Computed values

DFT-PBEsol run on β-Si3N4(0001) with 6.0 NH2/nm² and 6.0 NH/nm², band of the wag of NH2 bonded to N (mixed with the N-N stretch of NH2 bonded to N; one mode per cell) at the reacting site after the step N-MoF5* + N2H4 → N-MoF4(NHNH2)* + HF (earlier: MoF6 binds at N-H and loses F as HF; one surface proton had also moved), 1.5 nm² surface cell (remark: not checked against measurements; the product may have lower forms; rough, from few k-points) finished: infrared intensity (per cell, summed over both in-plane directions) = 8.1 km/mol
rev-vdW-DF2 run on Si(100)-(2×1), with one H on each dimer atom, band of the antisymmetric C-H stretch of CH3 bonded to N (the lower in wavenumber of 2 such; 5 modes per cell) at the reacting site after the step Si-H* + HfCp(NMe2)3 → Si-Hf(C5H5)(NMe2)2* + HNMe2, 1.2 nm² cell (remark: not checked against measurements; the product may have lower forms) finished: infrared intensity (per cell, field normal to the surface) = 37 km/mol
DFT-PBEsol run on clean alpha-Al2O3 (0001), band of the rock of CH3 bonded to N (mixed with the antisymmetric deformation of CH3 bonded to N; the highest in wavenumber of 3 such; one mode per cell) at the reacting site after the step SiMe3(NMe2) → SiMe3* + NMe2*, 1.4 nm² surface cell (remark: not checked against measurements; the product may have lower forms) finished: infrared intensity (per cell, field normal to the surface) = 28 km/mol
r2SCAN+rVV10 run on otherwise H-passivated (110) surface of Ge, band of the Ge-H stretch of GeH bonded to two Ge (one mode per cell) at the reacting site after the step GeH3* → GeH* + H2(g) (at two bonded surface atoms (Ge-GeH3 and Ge-H)), 1.4 nm² surface cell (remark: not checked against measurements; this method's intensities are noisy on Si and Ge, and weak ones by twofold or more; the product may have lower forms) finished: infrared intensity (per cell, field normal to the surface) = 7.7 km/mol
DFT-PBEsol run on (101)-oriented alpha-cristobalite SiO2 with 4.9 Q3 Si-OH surface sites per nm², band of the antisymmetric C-H stretch of CH3 bonded to N (the higher in wavenumber of 2 such; 2 modes per cell) at the reacting site after the step O-H* + SiMe2(NMe2)2 → O-SiMe2(NMe2)* + HNMe2, 1.6 nm² surface cell (remark: not checked against measurements; the product may have lower forms) finished: infrared intensity (per cell, field normal to the surface) = 3.2 km/mol
DFT-PBEsol run on hydroxylated m-HfO2(-111) with 2.3 terminal and 2.3 bridging OH groups per nm², band of the bend of OH bonded to two Hf (mixed with the Hf-O stretch of OH bonded to two Hf; the 2nd highest in wavenumber of 3 such; one mode per cell) at the reacting site before the step O-HfCl3* + H2O → O-HfCl2(OH)* + HCl (earlier: HfCl4 binds at O-H and loses Cl as HCl), 1.3 nm² surface cell (remark: not checked against measurements; less sure, as it couples to atoms that were held) finished: infrared intensity (per cell, field normal to the surface) = 0.4 km/mol
DFT-PBEsol run on H-passivated Si0.5Ge0.5(100)-2×1 surface with one H atom per dimer atom, band of the Ge-H stretch of GeH bonded to two Ge and Si (one mode per cell) at the reacting site after the step Si-H* + Hf(NMe2)4 → Si-Hf(NMe2)3* + HNMe2, 1.2 nm² surface cell (remark: not checked against measurements; one random arrangement of the alloy; the product may have lower forms) finished: infrared intensity (per cell, field normal to the surface) = 18 km/mol
r2SCAN+rVV10 run on AlN(10-10), with one NH2 on each top Al and one H on each top N, band of the bend of NH bonded to three Al (the lower in wavenumber of 2 such; 2 modes per cell) at the reacting site before the step N-H* + HfCl4 → N-HfCl3* + HCl, 0.9 nm² cell (remark: not checked against measurements) finished: infrared intensity (per cell, field normal to the surface) = 1.5 km/mol